Computed values

crystal	space group	case	theory	remark	result
Ag atom inserted into amorphous GeSe₂	-	charge -1, Fermi level at mid-gap, mean over cells' lowest sites	r2SCAN	not checked against measurements; a learned potential made the glass; the guest binds to a flaw of the glass in some cells	heat of solution relative to bulk Ag -0.10 eV; insertion energy relative to an isolated Ag atom -2.97 eV
bare α-quartz SiO2(0001), closed by siloxane bridges	-	band of the symmetric C-H stretch of CH3 bonded to N (2 modes per cell) at the reacting site after the step SiMe3(NMe2) → SiMe3* + NMe2*, 1.4 nm² cell	r2SCAN+rVV10	such values missed their lab check in r2SCAN+rVV10; the product may have lower forms	intensity-weighted centroid of the harmonic frequencies 2978 cm^-1; band position with Morse anharmonic correction 2854 cm^-1; harmonic frequency with H replaced by D 2144 cm^-1
Sc₂O₃ (amorphous)	-	one triplet O2 molecule, at one cell's lowest site, centred 2.09 Å from the nearest atom of the undisturbed glass, closest contact O to O 2.22 Å, at rest	r2SCAN+rVV10	a learned potential made the glass; the search can miss sites where the gas takes an electron or reacts; the gas is partly an ion, which semilocal DFT favours; some of the gas's spin passes to the glass	highest harmonic frequency from the guest-only partial Hessian 1120 cm^-1; 2nd highest guest harmonic frequency in the frozen-host approximation 410 cm^-1; harmonic wavenumber ν̃ of the 3rd highest guest mode in a rigid glass matrix 350 cm^-1; rigid-host harmonic frequency ω of guest mode 4 (in descending order of frequency) 290 cm^-1; rigid-host harmonic frequency ω of guest mode 5 (in descending order of frequency) 230 cm^-1; rigid-host harmonic frequency ω of guest mode 6 (in descending order of frequency) 200 cm^-1
reaction in which HO₂⁻ in water oxidizes the silicon–silicon bond of the Si model cluster Si(SiH₃)F₂-SiH₃	-	2 further explicit waters, etchant at 1 mol/L, multistep oxidation	PBE0-D3(BJ)/SMD//B3LYP-D4	this method missed its lab check; in ωB97M-V/SMD it lies below a neighboring minimum, so is no barrier from that side	ΔG‡(TS1) vs. separated reactants (Si–O formation, 25 °C) 26.4 kJ/mol
hydroxylated (1̄11) face of monoclinic-phase HfO₂ with singly coordinated OH at 2.3 nm⁻² and bridging OH at 2.3 nm⁻²	-	band of the skeletal bend at S bonded to C and three O (the lower in wavenumber of 2 such; 2 modes per cell) at the reacting site after the step OH* + MeSO3H → O3SMe* + H2O, 1.3 nm² cell	rev-vdW-DF2	not checked against measurements; the product may have lower forms	infrared band strength per cell for out-of-plane polarisation 2.0 km/mol
reaction Ru(tmm)(CO)3* + O* → Ru(CO)3* + CH2C(CH2)CH2O* on Ru(10-11)	-	tmm: trimethylenemethane	r2SCAN+rVV10//rev-vdW-DF2	this method puts whole depositions too far uphill; a ligand is bound by another atom than usual	ΔrE for separately adsorbed species 0.49 eV
Li+B co-substituted rocksalt ZnO (cation-site fractions: 4.17% Li, 4.17% B)	-	stress-free, one quasi-random Zn44Li2B2O48 cell	LDA	the same calculation in r2SCAN+rVV10 missed its lab check	ΔE vs. wurtzite (B4) 222.4 meV per formula unit
molybdenum segregated at the Ru(0001)∥N-terminated WC-type TaN(0001) coincidence interface	-	one solute atom per 1.01 nm², matched at 16:13 surface cells, rotated by 13.9°, TaN strained by 2.2% and 2.2%	PBEsol	the same calculation in r2SCAN missed its lab check; an idealized interface, with no sites tried inside the TaN; the fracture surfaces are metastable	effect of solute on work of separation, per solute atom, Rice-Wang (positive = cohesion-enhancing, negative = embrittling), Ru-side fracture surface carrying the solute 0.58 eV
4H-carborundum	P6₃mc	Re_Si, 4H polytype, charge 0, spin 1/2, on the hexagonal site of Si, about Cs symmetry, nucleus: Si with 4 C at 1.88 to 1.89 Å, 3.14 Å from the atom with the most spin, mean of 2 alike	HSE06	a mean over unlike nuclei or directions; the isotropic part lacks core polarization	weakest principal silicon-29 hyperfine coupling -9.65 MHz; intermediate-magnitude principal value of the ²⁹Si hyperfine tensor -10.2 MHz; largest-magnitude principal value of the ²⁹Si hyperfine tensor -13.9 MHz
amorphous 3:1:1 indium-gallium-zinc oxide	-	O atom (bonded to 1 In and 2 Ga at 1.81 to 2.11 Å), defect-free, quenched sample 6	HSE06 on r2SCAN geometries	such values missed their lab check; a learned potential made the glass	C_Q(¹⁷O) 5.72 MHz
one H sitting in an O vacancy of amorphous In-Al oxide having In:Al = 2:1	-	mean over sites	HSE06 (relaxed in HSE06)	a learned potential made the glass; not checked against measurements; the RPA puts such levels lower in energy; some of its traps are shallow in r2SCAN, and may ionise in a larger cell; at some sites another trap is over 1 eV lower	charge-state transition level (+/-) under the CBM -0.62 eV; trap depth below EC of the (+1/-1) level, after any downhill migration hop in each charge state -0.73 eV
zinc-blende GaAs	F-43m	O on As's site next to a vacancy of Ga, net spin 1 μB at charge -1 and 0 μB at charge -2	HISS	this method missed its lab check	charge-state transition level (-/2-) referenced to the VBM 0.70 eV; charge-state transition level (-/2-) under the CBM 1.02 eV
alpha-Al2O3	R-3c	Zr on Al's site, net spin 1 μB at charge 0 and 2 μB at charge -1	r2SCAN	from an extrapolated curve; such barriers missed their lab check, and real ones can be far lower	Marcus activation energy for electron capture by the defect in charge state 0 0.06 eV
amorphous gallium-zinc oxide (2:1 Ga:Zn)	-	O atom (bonded to 3 Ga; to 2 Ga and 1 Zn without the defect; 2.02 Å from the defect) at an O vacancy holding one H (charge +1; as H on metal; the missing O was bonded to 2 Ga and 1 Zn; nearest metals Ga at 1.6 Å, Zn at 1.9 Å, Ga at 2.1 Å, Zn at 3.4 Å and Zn at 3.7 Å)	r2SCAN	not checked against measurements; a learned potential made the glass; without the cell's charged background, about 0.2 eV higher per unit of positive charge; with the core hole its sign may differ	O 1s XPS binding energy shift (initial-state approximation) referenced to the mean of all O sites in the defect-free film 0.05 eV; O 1s binding energy shift without final-state effects, relative to the same atom in the absence of the defect 0.05 eV
amorphous In-Zn oxide (In:Zn = 1:5)	-	O atom (bonded to 2 In and 1 Zn; to 2 In and 2 Zn without the defect; 1.55 Å from the defect) at interstitial H (charge +1; as a hydroxyl; nearest metals Zn at 2.3 Å, Zn at 2.4 Å, Zn at 2.5 Å, Zn at 2.6 Å and Zn at 3.1 Å)	LAK on r2SCAN geometries	such values missed their lab check; a learned potential made the glass	C_Q(¹⁷O) 2.64 MHz
amorphous Ga2O3	-	O atom (neighbours Ga at 1.81 Å (which has 4 O), Ga at 1.91 Å (6 O), Ga at 1.95 Å (5 O)), defect-free, quenched sample 5, 1 eV broadening, energy scale calibrated to ZnO's measured peak	r2SCAN with half a core hole	not checked against measurements; a learned potential made the glass	O K-edge absorption cross section at the 1st of 4 peaks 1.00 Mb; peak absorption cross section at the oxygen K edge (2nd peak out of 4) 1.06 Mb; O K-edge XANES peak cross-section (peak 3 of 4) 0.85 Mb; photoabsorption cross-section σ at O K-edge peak 4 of 4 0.96 Mb